DFT results

crystal & space group & system & method & remark & result \\
\hline
reaction CH$_2$CHO(g) + e⁻ → CHCHO⁺(g, rearranged) + H⁻(g) + e⁻ & - & parent molecule: vinoxy radical & r²SCAN-D4//ωB97X-D3(BJ) & not checked against measurements & 0 K thermochemical limit for the reaction 10.36 eV \\
Hf$_2$Si (dihafnium silicide) & I4/mcm & 0.2 at.% excess Hf & PBEsol + dilute-defect thermodynamics & the same calculation in r2SCAN missed its lab check on diffusion in compounds; a lower path may exist & total effective activation energy (vacancy formation plus migration) for diffusion perpendicular to the c axis by Si vacancies at 300 °C 6.85 eV; total effective activation energy Q for diffusion perpendicular to the c axis by the Hf antisite/vacancy defect pair at 300 °C, sum of formation and migration terms 5.71 eV; total effective activation energy Q for diffusion perpendicular to the c axis by the Si antisite/vacancy defect pair at 300 °C, sum of formation and migration terms 12.65 eV; in-plane (⟂ c) effective diffusion activation energy at 300 °C, divacancy mechanism, including formation and migration terms 6.48 eV; Q$_{eff}$ (E$_f$ + E$_m$) for diffusion via Hf interstitials, ⊥ c, 300 °C 6.12 eV; Q$_{eff}$ (E$_f$ + E$_m$) for diffusion via Si interstitials, ⊥ c, 300 °C 8.24 eV \\
c-indium sesquioxide & - & Na at an interstitial site, in the growth that favours it most, with chemical potentials relative to the elements of -1.35 eV for Na & r²SCAN with HSE06 band edges & a lower state may be missing; not checked against measurements & defect formation energy ΔH$_D$,q (q = +1, E$_F$ = E$_V$) -0.95 eV; formation energy for E$_F$ in the middle of the band gap 0.35 eV \\
CsCl-type ScIr & - & r2SCAN structure & r²SCAN+SOC + Boltzmann transport with a constant relaxation time & the same calculation in r2SCAN missed its lab check on Hall coefficients for a constant mean free path & ordinary R$_H$ at 295 K (low-field limit, negative if electron-like) 16.5 ×10⁻¹⁰ m³/C \\